Computed values

Calculations on WSSe (P-3m1, #164) (+3% biaxial strain parallel to (0001), zero out-of-plane strain) with GFN1-xTB (tight binding) yield a strain energy Es of 21.19 meV/atom and a mean in-plane stress (negative in compression) of 5.966 GPa.
With GGA-PBE, we obtain for Ba2SrTi3O9 (Cmmm, #65) (uniaxially strained by -2.4% along [100]) a strain energy Es of 6.610 meV/atom and a σ (uniaxial, tension positive) of -6.888 GPa.
With GGA-PBE, we obtain for magnesium germanium nitride (MgGeN2) (P3m1, #156) (biaxial ε∥ = +1%, (0001) plane) a strain energy Es of 2.066 meV/atom and a mean in-plane stress (negative in compression) of 2.833 GPa.
With GGA-PBEsol, we obtain for rhombohedral BiAlO3 ([0001] axis strained by +2.4%, remaining dimensions unchanged) a strain energy Es of 4.098 meV/atom and a σ (uniaxial, tension positive) of 5.232 GPa.
Calculations on MgZn3O4 (P3m1, #156) (uniaxially strained by -1% along [0001]) with SevenNet-0 (machine-learned potential) yield a strain energy Es of 0.523 meV/atom and a σ (uniaxial, tension positive) of -1.333 GPa.
With PW91, we obtain for HgZnS2 (P3m1, #156) (uniaxially strained by -1.6% along [0001]) a strain energy Es of 1.573 meV/atom and a σ (uniaxial, tension positive) of -1.332 GPa.
With PET-OMAD-S (machine-learned potential), we obtain for sinoite (disilicon dinitride oxide) (biaxial ε∥ = +2.4%, (010) plane) a strain energy Es of 13.79 meV/atom and a mean in-plane stress (negative in compression) of 7.690 GPa.
With SevenNet-0+D3(BJ) (machine-learned potential), we obtain for Cd3In2GeO8 (Cm, #8) (biaxial ε∥ = -1%, (001) plane) a strain energy Es of 1.151 meV/atom and a mean in-plane stress (negative in compression) of -1.366 GPa.